When an arsenic atom occupying a silicon lattice site (As$_{\mathrm{Si}}$) (site 2 of 4) in orthorhombic Ge$_3$Si$_7$ [Imm2] (14.3% As) is calculated with PBEsol, the lattice parameter a is 3.940 Å, the unit-cell parameter b is 19.44 Å, the unit-cell edge length c is 5.526 Å, the mean distance between the dopant and its 4 nearest neighbours is 2.461 Å and the change in average atomic volume is 1.264 %.
We ran r²SCAN+D3(BJ) on trigonal yttrium monobromide [P$\bar{3}$m1] and found that its lattice parameter a is 3.761 Å and its unit-cell edge length c is 9.986 Å.
When Zr substituting for Sc in ScTe [P63/mmc] (6.25% Zr) is calculated with r2SCAN, the lattice parameter a is 4.137 Å, the unit-cell edge length c is 13.74 Å, the mean distance between the dopant and its 6 nearest neighbours is 2.960 Å and the change in average atomic volume is -0.142 %.
When a gold atom occupying a copper lattice site (Au$_{\mathrm{Cu}}$) (next to 2 Al, 4 Co and 8 Cu) in tetragonal CoCu$_2$Al [P4mm] (1 in 16) is calculated with PBEsol, the lattice parameter a is 2.905 Å, the unit-cell edge length c is 5.549 Å, the mean distance between the dopant and its 14 nearest neighbours is 2.690 Å and the change in average atomic volume is 1.820 %.
We ran PBE on hexagonal Laves phase zirconium dialuminide and found that its lattice parameter a is 5.288 Å, its unit-cell edge length c is 8.774 Å, its theoretical density is 4.538 g/cm³, its mean NN distance is 2.773 Å and its shortest interatomic distance is 2.580 Å. Experiment gives it a = 5.282, c = 8.748 Å (Zn2Mg type) and a density of 4.561 g/cm³ (X-ray density).
When Mo substituting for Ta in TaNbO5 [Pm] (1 in 4) is calculated with PBEsol, the lattice parameter a is 3.822 Å, the unit-cell parameter b is 3.847 Å, the unit-cell edge length c is 6.778 Å, the mean distance between the dopant and its 6 nearest neighbours is 1.941 Å and the change in average atomic volume is -0.788 %.
When Zn substituting for Ni (next to 8 Fe and 4 Pt) in Fe4CoPtNi2 [P4/mmm] (1 in 8) is calculated with PBEsol, the lattice parameter a is 3.593 Å, the unit-cell edge length c is 7.139 Å, the mean distance between the dopant and its 12 nearest neighbours is 2.606 Å and the change in average atomic volume is 0.682 %.
When a copper atom occupying a magnesium lattice site (Cu$_{\mathrm{Mg}}$) (site 2 of 2) in orthorhombic Mg$_6$CdZnSe$_8$ [Cmmm] (1 in 12) is calculated with LDA, the lattice parameter a is 7.577 Å, the unit-cell parameter b is 21.80 Å, the unit-cell edge length c is 3.797 Å, the mean distance between the dopant and its 6 nearest neighbours is 2.628 Å and the change in average atomic volume is -0.670 %.
We ran PBE on a silicon atom occupying an indium lattice site (Si$_{\mathrm{In}}$) (site 2 of 4) in trigonal In$_2$GaSb$_3$ [P3m1] (25% Si) and found that its lattice parameter a is 4.576 Å, its unit-cell edge length c is 21.83 Å, its mean distance between the dopant and its 4 nearest neighbours is 2.689 Å and its change in average atomic volume is -3.144 %.
We ran PBEsol on a lead atom occupying an indium lattice site (Pb$_{\mathrm{In}}$) in tetragonal KInTe$_2$ [I4/mcm] (1 in 8) and found that its lattice parameter a is 8.565 Å, its unit-cell edge length c is 7.300 Å, its mean distance between the dopant and its 4 nearest neighbours is 3.001 Å and its change in average atomic volume is 0.384 %.
We ran rVV10 on trigonal ScVBr$_6$ [P$\bar{3}$1m] and found that its lattice parameter a is 6.516 Å and its unit-cell edge length c is 6.383 Å.
We ran PBE on cubic CuAg$_3$Cl$_4$ [P$\bar{4}$3m] and found that its lattice parameter a is 5.888 Å.
When a nitrogen atom occupying an oxygen lattice site (N$_{\mathrm{O}}$) (3-fold site) in hexagonal InGaO$_3$ [P6$_3$/mmc] (1 in 18) is calculated with PBE, the lattice parameter a is 3.368 Å, the unit-cell edge length c is 12.30 Å, the mean distance between the dopant and its 3 nearest neighbours is 1.957 Å and the change in average atomic volume is 0.598 %.
We ran PBE on cubic tantalum carbide [F$\bar{4}$3m] and found that its lattice parameter a is 4.834 Å.
When monoclinic LiAgTaNbO$_6$ [C2] is calculated with PBE, the lattice parameter a is 5.159 Å, the unit-cell parameter b is 9.798 Å and the unit-cell edge length c is 5.373 Å.
We ran r2SCAN on rock salt tin monoselenide [Fm$\bar{3}$m] and found that its lattice parameter a is 6.009 Å, its theoretical density is 6.051 g/cm³, its mean NN distance is 3.005 Å and its mean Sn–neighbor distance (6 nearest neighbors) is 3.005 Å. Experimentally, SnSe (Fm-3m) has a = 6.02 Å (cF8). Experimentally, SnSe (orthorhombic distorted rock salt, Pnma) has a density of 6.18 g/cm³ (300 K).